First-principles data

m-hafnium oxide, Ti-Mg pair (Ti_Hf–Mg_Hf), charge -1, spin 1/2, about C1 symmetry, nucleus: O with 3 Hf at 2.05 to 2.19 Å, 2.61 Å from the atom with the most spin by HSE06 (remark: this charge is never the stable one; the sign means little, as η is near 1) => quadrupole coupling eQVzz/h of ¹⁷O 1.55 MHz, field-gradient asymmetry η 0.95
ordered Hf₀.₅Zr₀.₅O₂ (Pc), Y-Ti pair (Y_Zr–Ti_Hf), polar orthorhombic phase, Hf and Zr in alternate (001) planes, charge 0, spin 1/2, about C1 symmetry, nucleus: O with 1 Ti at 2.03 Å, 1 Hf at 2.11 Å, 1 O at 2.23 Å and 1 Y at 2.38 Å, with the most spin by r²SCAN on HSE06 geometries (remark: a lower, rearranged state exists) => quadrupole coupling eQVzz/h of ¹⁷O -6.90 MHz, net spin on the atom (in its Voronoi cell) 0.469 electrons
HfSiO4 (I41/amd), Mn on Hf's site, charge +1, spin 2, about Cs symmetry, nucleus: O with 1 Si at 1.66 Å and 1 Hf at 2.16 Å, 2.92 Å from the atom with the most spin by r²SCAN on HSE06 geometries (remark: the ground state is unsure) => quadrupole coupling eQVzz/h of ¹⁷O -9.89 MHz, net spin on the atom (in its Voronoi cell) 0.610 electrons